Computed values

r²SCAN run on bcc Mo symmetric tilt Σ9 (114)/[1-10] GB with Cr solute, Γ = 1/0.84 atoms/nm² (remark: not checked against measurements) finished: free-surface segregation energy from a substitutional site in bulk Mo (negative if bound) (solute at its most stable site on either fracture surface) = -0.76 eV